Calculated properties

compound; space group; method; result; observed
CaFe2P2; I4/mmm, no. 139; DFT-PBE; "density 4.88 g/cm3; decomposition energy ΔEd (compound minus competing phases) -101 meV/atom; E_coh 4.60 eV/atom; N(EF) 0.38 per eV per atom"; -
Sc6NiTe2; P-62m, no. 189; DFT-PBE; "density 4.94 g/cm3; decomposition energy ΔEd (compound minus competing phases) -18 meV/atom; E_coh 4.50 eV/atom; N(EF) 1.46 per eV per atom"; -
monoclinic BiMnO3; C2/c, no. 15; r²SCAN+U+rVV10; "density 8.44 g/cm3; decomposition energy ΔEd (compound minus competing phases) -7 meV/atom"; BiMnO3 (perovskite): density 8.43 g/cm³ (from unit-cell volume)
Ni3F10; P-1; r²SCAN+U; "density 4.05 g/cm3; decomposition energy ΔEd (compound minus competing phases) 49 meV/atom; N(EF) 0.23 per eV per atom"; -
TlBiTe2; R-3m; DFT-r2SCAN; "density 7.78 g/cm3; decomposition energy ΔEd (compound minus competing phases) -40 meV/atom; E_coh 2.58 eV/atom"; density 8.15 g/cm³ (X-ray density)
Nb2Co3Ni; P63/mmc, no. 194; DFT-r2SCAN; "density 8.95 g/cm3; decomposition energy ΔEd (compound minus competing phases) 21 meV/atom; E_coh 5.40 eV/atom; N(EF) 0.76 per eV per atom"; -
Ti2SnO6; P21/c, no. 14; DFT-r2SCAN; "density 5.17 g/cm3; decomposition energy ΔEd (compound minus competing phases) 31 meV/atom; E_coh 6.11 eV/atom"; -
ordered ScGa0.5Al0.5; Cmcm, no. 63; DFT-r2SCAN; "density 4.00 g/cm3; decomposition energy ΔEd (compound minus competing phases) 31 meV/atom; E_coh 4.19 eV/atom; N(EF) 0.67 per eV per atom"; -
Rb2MgNiCl6; P-3m1, no. 164; r²SCAN+rVV10; "density 3.21 g/cm3; decomposition energy ΔEd (compound minus competing phases) 10 meV/atom; E_coh 3.59 eV/atom"; -
LiLa2VO6; C2; DFT-r2SCAN; "density 5.10 g/cm3; decomposition energy ΔEd (compound minus competing phases) 39 meV/atom; E_coh 6.33 eV/atom"; -
BaZrS3; Cmc21, no. 36; DFT-r2SCAN; "density 4.13 g/cm3; decomposition energy ΔEd (compound minus competing phases) 77 meV/atom; E_coh 5.37 eV/atom"; -
Th2NiC2; I4/mmm, no. 139; DFT-r2SCAN; "density 10.39 g/cm3; decomposition energy ΔEd (compound minus competing phases) -56 meV/atom; E_coh 6.82 eV/atom; N(EF) 0.26 per eV per atom"; -
SnCl2; R-3; r²SCAN+rVV10; "density 2.88 g/cm3; decomposition energy ΔEd (compound minus competing phases) 64 meV/atom; E_coh 3.18 eV/atom"; "SnCl2 (Pnma): cohesive energy 870.6 kJ/mol (enthalpy of atomisation at 298.15 K); SnCl2 (orthorhombic, Pnma): density 3.9 g/cm³"
Tl2AgBSe4; P-1; DFT-PBEsol; density 7.07 g/cm3; -
Si(NH3)H3I; R3m, no. 160; r²SCAN+D4; density 1.60 g/cm3; -
beta-Fe2O(PO4); I41/amd, no. 141; r²SCAN+U; "density 4.09 g/cm3; N(EF) 0.10 per eV per atom"; Fe2O(PO4) (α, Pnma): density 4.039 g/cm³ (single crystal)